Computed values

## BaHSeI [P63mc]
SevenNet-0 (machine-learned potential) results
lowest optical phonon at the zone centre (negative if imaginary): 17.24 cm⁻¹

## Pb2Cd3SeTe4 [#8]
v2-sregTM results
electron effective mass: 0.61 electron masses

## TaVNi4 [Pmmn]
vdW-DF-cx results
density of states within about 0.4 eV of the Fermi level: 0.647 states/eV per atom

## C6H5FN2 [#2]
r2SCAN+D3(BJ) results
remark: doubtful
hole mass (harmonic mean over directions): 4.382 m_e

## C2H6S2 [#19], shear strain of +3% between the [100] and [010] directions
HSE06+D3(BJ) results
calculated band gap: 5.3 eV

## TaAgGa2 [P4/mmm], on the lattice of TaCuGa2
r2SCAN results
density of states within about 0.2 eV of the Fermi level: 0.214 states/eV per atom
mean Fermi velocity: 7.910 10⁵ m/s
shear modulus (Hill average): 89.84 GPa
Young's modulus (Hill average): 238.3 GPa
elastic constant C11: 331.6 GPa
elastic constant C12: 215.9 GPa

## Nb5Ir [Cmmm]
r2SCAN results
density of states within about 0.2 eV of the Fermi level: 0.555 states/eV per atom

## NiCoAl4 [#156]
PBEsol+SOC results
remark: doubtful
density of states within about 0.2 eV of the Fermi level: 0.486 states/eV per atom